Simulation summary

Calculations on the trigonal SrAl<sub>2</sub>Si<sub>2</sub>(10-11) surface (#164) (t<sub>film</sub> = 13.0 Å) with r2SCAN (remark: doubtful: it includes the strain energy of another functional's geometry) yield a surface energy of 0.63 J m⁻².
Calculations on the collapsed tetragonal Ca122(100) surface (#139) (t<sub>film</sub> = 7.9 Å) with LDA (remark: doubtful) yield a surface energy of 1.91 J m⁻².
With PBE, we obtain for the rock-salt tantalum carbide(001) surface (#225) (t<sub>film</sub> = 11.1 Å) a surface energy of 1.55 J m⁻². Experiment gives TaC (phase not stated) a mean surface energy of 1.29 J/m² (1373 K).
Calculations on the scheelite-type lead tungstate(001) surface (#88) (t<sub>film</sub> = 9.0 Å) with SevenNet-0 (machine-learned potential) yield a surface energy of 0.25 J m⁻².
Calculations on the rock-salt lead telluride(110) surface (t<sub>film</sub> = 13.9 Å) with PBE yield a surface energy of 0.24 J m⁻².
With r2SCAN, we obtain for the tetragonal PdAu<sub>3</sub>(100) surface (#139) (t<sub>film</sub> = 4.1 Å) (remark: doubtful: it includes the strain energy of another functional's geometry) a surface energy of 1.22 J m⁻².
With PBEsol, we obtain for the tetragonal Li<sub>2</sub>GaPTe(110) surface (#123) (t<sub>film</sub> = 10.1 Å) a surface energy of 0.34 J m⁻².
With revTPSS, we obtain for the (001) surface of tetragonal LiAlO<sub>2</sub> (lithium aluminate) (#92) (t<sub>film</sub> = 4.7 Å) (remark: doubtful: it includes the strain energy of another functional's geometry) a surface energy of 1.67 J m⁻².
Calculations on the tetragonal Cs<sub>2</sub>TiBrICl<sub>4</sub>(100) surface (#107) (t<sub>film</sub> = 7.4 Å) with r2SCAN (remark: doubtful: it includes the strain energy of another functional's geometry) yield a surface energy of 0.08 J m⁻².
Calculations on the (010) surface of orthorhombic BaH<sub>2</sub> (barium hydride) (#62) (t<sub>film</sub> = 4.1 Å) with r2SCAN yield a surface energy of 0.46 J m⁻².
With PBE, we obtain for the (100) surface of tetragonal InBi (indium bismuthide) (#129) (t<sub>film</sub> = 9.8 Å) (remark: doubtful: it includes the strain energy of another functional's geometry) a surface energy of 0.37 J m⁻².
Calculations on the rhombohedral W<sub>3</sub>Mo(0001) surface (#166) (t<sub>film</sub> = 5.5 Å) with r2SCAN (remark: doubtful: it includes the strain energy of another functional's geometry) yield a surface energy of 3.67 J m⁻².